Si(110) covered by 1 ML H (one per top Si atom), etch step (*Si)(*SiH)2SiI + I(g) → (*SiH)2SiI2 + *Si• (I• breaking the Si-Si back bond), lateral cell area of 1.25 nm²
functional: r²SCAN+rVV10
remark: without the halogen atom's spin-orbit coupling
ZPE correction to the transition-state energy (vs. separated reactants): -0.02 eV
zero-point energy correction to the pre-reaction adsorption energy: 0 eV
ZPVE correction to ΔE_rxn (product relative to separated reactants): 0.00 eV

a-Si₂N₂O with coverages of 1.7 nm⁻² for NH₂, 3.4 nm⁻² for OH and 3.4 nm⁻² for NH, etch step (*NH)2(*O)SiF + HF(g) + HF(g) → (*NH)(*O)SiF2 + *NH2 + HF(g) (HF breaking the Si-N back bond, with a second HF as the proton's relay), initial-state bond distances at the Si site: 1.59 Å to F, 1.64 Å to O, 1.69 and 1.71 Å to N, with the 1.71 Å bond breaking, surface cell of 1.18 nm²
functional: r²SCAN+rVV10
remark: one patch of a glass that a learned potential made; one site of one small amorphous model; the saddle covers only a later part of the step; the saddle covers only part of the step; the surface is metastable, as it has a lower form
zero-point energy correction to the TS energy with respect to the isolated reactants: 0.18 eV

low-density amorphous form of SiO₂, reaction Si-O + HCl → Si-Cl + H-O of one molecule with one Si-O bond, at one Si–O–Si linkage of 134°, 1.64 Å breaking bond selected for a low-energy final state, target Si bonded to 4 O, leaving O to 2 Si
functional: r²SCAN+rVV10
remark: the glass is a bond-switching model; rough, as the saddle's unstable mode wasn't resolved
zero-point correction to ETS, with the free gas and the empty glass as reference: 0.09 eV

a-Ga₂O₃, reaction Ga-O + NH3 → Ga-NH2 + H-O of one molecule with one Ga-O bond, local geometry of one site picked for low-energy transition and final states: 1.79 Å bond from the attacked Ga (4 O ligands) to the leaving O (bound to 2 Ga, 103° apart)
functional: r²SCAN+rVV10
remark: a learned potential made the glass; other bonds change too; rough, as the saddle's unstable mode wasn't resolved; the attacked bond doesn't fully break; includes a lasting rearrangement of the glass
zero-point correction to ETS, with the free gas and the empty glass as reference: 0.05 eV

a-GeS₂, reaction S-S + CH3OH → S-OCH3 + H-S of one molecule with one S-S bond, typical single bond, r = 2.05 Å, attacked S (1 S, 1 Ge), leaving S (1 S, 1 Ge, 101° to the bond)
functional: r²SCAN+rVV10
remark: a learned potential made the glass; the highest of 2 saddles
zero-point correction to ETS, with the free gas and the empty glass as reference: -0.09 eV

amorphous InGaZnO4, reaction Ga-O + H2O → Ga-OH + H-O of one molecule with one Ga-O bond, at one 1.84 Å bond picked as typical, with the attacked Ga bonded to 4 O, and the leaving O to 2 Ga and 1 Zn at angles of 115° and 122° to the bond
functional: r²SCAN+rVV10
remark: a learned potential made the glass; other bonds change too; the attacked bond doesn't fully break; a higher saddle may lie on the way
zero-point correction to ETS, with the free gas and the empty glass as reference: 0.02 eV

amorphous Si₃₀B₈O₇₂ (borosilicate glass, 4 B : 15 Si), reaction Si-O + HCl → Si-Cl + H-O of one molecule with one Si-O bond, a single typical 1.62 Å bond between the attacked Si (bound to 4 O) and the leaving O (bound to 2 Si, bond angle 151°)
functional: r²SCAN+rVV10
remark: the glass is a bond-switching model; rough, as the saddle's unstable mode wasn't resolved
zero-point correction to ETS, with the free gas and the empty glass as reference: 0.09 eV

amorphous TeO2, reaction Te-O + NH3 → Te-NH2 + H-O of one molecule with one Te-O bond, at one 1.99 Å bond picked as typical, with the attacked Te bonded to 4 O, and the leaving O to 2 Te at an angle of 126° to the bond
functional: r²SCAN+rVV10
remark: a learned potential made the glass; a higher saddle may lie on the way
zero-point correction to ETS, with the free gas and the empty glass as reference: 0.03 eV

β-Si₃N₄(0001) terminated with 6.0 NH₂ and 6.0 NH groups per nm², reaction N-SiH2(NEt2)* + NH2 → N-SiH(NH2)(NEt2)* + H (ligand's substitution by a radical; following N-H* + SiH2(NEt2)2 → N-SiH2(NEt2)* + HNEt2; the grafted Si is bonded to one NH of the surface), 1.50 nm² slab cell
functional: r²SCAN+rVV10
ZPE correction to the transition state energy, referenced to the separated reactants: 0.11 eV
ZPE contribution to the overall reaction energy, with reactants and products both at infinite separation: -0.02 eV

Ge(111) covered by 1 ML H (one per top Ge atom), etch step (*Ge)SiI3 + I(g) → *Ge• + SiI4(g) (I• breaking the last Si-Ge back bond, from the Si side), lateral cell area of 1.25 nm²
functional: r²SCAN+rVV10
remark: without the halogen atom's spin-orbit coupling
ZPE correction to the transition-state energy (vs. separated reactants): -0.01 eV
zero-point energy correction to the pre-reaction adsorption energy: 0.01 eV

GaN(0001) with 0.75 ML F (relative to top-layer Ga), ligand transfer F* + AlCl(CH3)2 → CH3* + AlFCl(CH3), which hands CH3 to a top Ga atom (originally bonded to 3 N and 3 F), lateral cell area of 1.40 nm²
functional: r²SCAN+rVV10
remark: the polar slab has an unscreened field
ZPE correction to the transition-state energy (vs. separated reactants): 0.09 eV